Calculated properties

low-density amorphous InGaZnO4 (4.75 g/cm³), O atom (bonded to 1 In, 1 Ga and 1 Zn; 3.99 Å from the defect) at interstitial H (charge +1; as a hydroxyl; nearest metals Ga at 2.4 Å, Ga at 2.6 Å, Zn at 2.7 Å, Zn at 2.9 Å and In at 3.2 Å) by r²SCAN (remark: such values missed their lab check; a learned potential made the glass) → quadrupole coupling C_Q of ¹⁷O 4.47 MHz, field-gradient asymmetry η 0.89